Cu1 O3 Sn1 [Pmma, No. 51] by LDA -> density of states N(E) averaged over approximately EF ± 0.4 eV 0.517 states/eV per atom, spin polarisation in the vicinity of the Fermi level -32.29 %, maximum atom-resolved spin moment 0.464 Bohr magnetons
Ca1 Ge1 In4 Se8 [R3m, No. 160] by AM05 -> density of states N(E) averaged over approximately EF ± 0.4 eV 0.149 states/eV per atom
Ti2Ta5W [C2] by r2SCAN -> density of states N(E) averaged over approximately EF ± 0.4 eV 1.238 states/eV per atom, polycrystalline shear modulus in the Voigt-Reuss-Hill approximation 62.85 GPa, Hill-averaged Young's modulus 169.5 GPa, highest Γ-point phonon frequency of the simulation cell 236.1 cm^-1, energy of mixing ΔE_mix (reference states: TiW3 and TiTa3, both in space group Immm) -16.67 meV/atom, ν (Hill average) 0.348
Co1 Ta2 V1 [Immm, No. 71] by optB86b-vdW -> density of states N(E) averaged over approximately EF ± 0.4 eV 1.012 states/eV per atom, spin polarisation in the vicinity of the Fermi level 9.89 %, maximum atom-resolved spin moment 0.513 Bohr magnetons
ZrNb2 [Fmmm] by HSE06 -> density of states N(E) averaged over approximately EF ± 0.4 eV 1.061 states/eV per atom, highest Γ-point phonon frequency of the simulation cell 219.1 cm^-1
MoCu2 [Cmcm], on the lattice of TiCu2 by r2SCAN+SOC -> density of states N(E) averaged over approximately EF ± 0.4 eV 0.788 states/eV per atom
Al2 Ga4 N4 P1 Sb1 [Cm, No. 8] by r2SCAN+SOC -> density of states N(E) averaged over approximately EF ± 0.4 eV 0.071 states/eV per atom
ordered Sn0.9Si0.1 [I-4, No. 82] by HSE03 -> density of states N(E) averaged over approximately EF ± 0.4 eV 0.034 states/eV per atom
Hf1 Mg2 Zn2 Zr7 [I4mm, No. 107], +3% strain applied along the [001] axis by r2SCAN -> density of states N(E) averaged over approximately EF ± 0.4 eV 0.826 states/eV per atom, strain energy 2.086 meV/atom, σ_uniaxial (tensile > 0) 0.939 GPa
Ga4AlInN4SbP [Cm] by SOGGA -> density of states N(E) averaged over approximately EF ± 0.4 eV 0.183 states/eV per atom
Sc3SiC [Pm-3m] by r2SCAN -> density of states N(E) averaged over approximately EF ± 0.4 eV 0.421 states/eV per atom
Ru3 V2 Zn1 [P4/mmm, No. 123] by PBEsol -> density of states N(E) averaged over approximately EF ± 0.4 eV 0.711 states/eV per atom
C6 Mo3 Ti1 V2 [P3m1, No. 156] by LDA -> density of states N(E) averaged over approximately EF ± 0.4 eV 0.545 states/eV per atom
Mo2 Nb1 Ni3 Ti6 [Cmmm, No. 65] by BLYP -> density of states N(E) averaged over approximately EF ± 0.4 eV 1.030 states/eV per atom
TaFeNiGa [I-4m2] by MS-PBEl -> density of states N(E) averaged over approximately EF ± 0.4 eV 0.327 states/eV per atom, spin polarisation in the vicinity of the Fermi level 35.48 %, maximum atom-resolved spin moment 1.390 Bohr magnetons
Sb1 Se3 Te2 [Pm, No. 6] by PBEsol -> density of states N(E) averaged over approximately EF ± 0.4 eV 0.441 states/eV per atom, highest Γ-point phonon frequency of the simulation cell 183.2 cm^-1
Ni2 Pd1 Pt1 Te8 [C2/m, No. 12] by rVV10 -> density of states N(E) averaged over approximately EF ± 0.4 eV 0.549 states/eV per atom, polycrystalline shear modulus in the Voigt-Reuss-Hill approximation 25.89 GPa, Hill-averaged Young's modulus 66.99 GPa, highest Γ-point phonon frequency of the simulation cell 194.2 cm^-1, energy of mixing ΔE_mix (reference states: PtNiTe4 and PdNiTe4, both in space group P2/m) 0.649 meV/atom, ν (Hill average) 0.294
Rh2 Ru1 Sc3 [P-3m1, No. 164] by WC -> density of states N(E) averaged over approximately EF ± 0.4 eV 0.377 states/eV per atom
In1 La1 O1 [P4/nmm, No. 129] by r2SCAN -> density of states N(E) averaged over approximately EF ± 0.4 eV 0.408 states/eV per atom
C1 Fe1 N2 [P-6m2, No. 187] by r2SCAN (remark: doubtful: the run may have ended in a false, metastable or unconverged electronic or spin state) -> density of states N(E) averaged over approximately EF ± 0.4 eV 0.380 states/eV per atom
ZrTe [P-6m2] by rMS-RPBEl -> density of states N(E) averaged over approximately EF ± 0.4 eV 0.244 states/eV per atom
Al1 Pd1 [R-3m, No. 166] by HSE06 -> density of states N(E) averaged over approximately EF ± 0.4 eV 0.260 states/eV per atom
Al3 Ti1 [P-1, No. 2] by BEEF-vdW -> density of states N(E) averaged over approximately EF ± 0.4 eV 0.474 states/eV per atom
Fe4Pd6ZnAg [I4/mmm] by v2-sregTM -> density of states N(E) averaged over approximately EF ± 0.4 eV 0.668 states/eV per atom, spin polarisation in the vicinity of the Fermi level -56.80 %, maximum atom-resolved spin moment 3.092 Bohr magnetons